Simulation summary

At the r2SCAN and r2SCAN+rVV10 level, Ba2MgSb2 (Ibam) shows a highest polar longitudinal frequency of 257 cm-1.
At the r2SCAN+rVV10 and HSE06 level, BaMn2Bi2 (I4/mmm) shows a highest polar longitudinal frequency of 189 cm-1.
At the r2SCAN level, Bi3(Se2O5)(SeO3)3F (P2_1) shows a highest polar longitudinal frequency of 868 cm-1.
According to r2SCAN and r2SCAN+rVV10, Rb2ZnCl4 (rubidium tetrachlorozincate) (Pnma) has a highest polar longitudinal frequency of 328 cm-1.
At the r2SCAN and r2SCAN+rVV10 level, BaSb (P-62m) shows a highest polar longitudinal frequency of 139 cm-1.
According to r2SCAN and r2SCAN+rVV10, In4AsP3 (Amm2) has a highest polar longitudinal frequency of 335 cm-1.
According to r2SCAN, double perovskite strontium yttrium tantalate has a highest polar longitudinal frequency of 701 cm-1.
According to r2SCAN, Ga4Al2O9 (P-3c1) has a highest polar longitudinal frequency of 780 cm-1.
At the r2SCAN and r2SCAN+rVV10 level, spinel Y2CdSe4 (Fd-3m) shows a highest polar longitudinal frequency of 246 cm-1.
According to r2SCAN, K2Na(NH2)3 (P42/m) has a highest polar longitudinal frequency of 3453 cm-1.
At the r2SCAN level, RuPS (P2_1/c) shows a highest polar longitudinal frequency of 458 cm-1.
At the r2SCAN level, NaIO3 (sodium iodate) (Pnma) shows a highest polar longitudinal frequency of 831 cm-1.
According to r2SCAN, Ba2ZnF6 (Cmce) has a highest polar longitudinal frequency of 506 cm-1.
At the r2SCAN level, K2AlF5·H2O (Cmcm) shows a highest polar longitudinal frequency of 3638 cm-1.
According to r2SCAN+U and HSE06, Sr4CoO6 (R-3c) has a highest polar longitudinal frequency of 564 cm-1.
At the r2SCAN level, K3LiSi4 (Pnma) shows a highest polar longitudinal frequency of 498 cm-1.
At the r2SCAN+U+rVV10 and HSE06 level, Mn3Sb2O4I4 (Cmce) shows a highest polar longitudinal frequency of 682 cm-1.
According to r2SCAN and r2SCAN+rVV10, ZnGa2Te3S (P1) has a highest polar longitudinal frequency of 340 cm-1.
At the r2SCAN level, Ca2Ti3O8 (C2/m) shows a highest polar longitudinal frequency of 756 cm-1.
At the r2SCAN level, Pb2O3 (lead sesquioxide) (R-3) shows a highest polar longitudinal frequency of 541 cm-1.
At the r2SCAN+U and HSE06 level, MgInMoO4 (Imma) shows a highest polar longitudinal frequency of 654 cm-1.
According to r2SCAN, Lu(SeO3)Cl (Pnma) has a highest polar longitudinal frequency of 908 cm-1.
At the r2SCAN level, thortveitite-type cadmium pyrovanadate shows a highest polar longitudinal frequency of 996 cm-1.
According to r2SCAN and HSE06, CuSeO3 (copper selenite) (P-1) has a highest polar longitudinal frequency of 843 cm-1.